Computed values

Q: What does DFT (LDA) give for WGeSi(100) [#107] (4.9 Å film)?
A: The density of states within about 0.2 eV of the Fermi level is 0.489 states/eV per atom.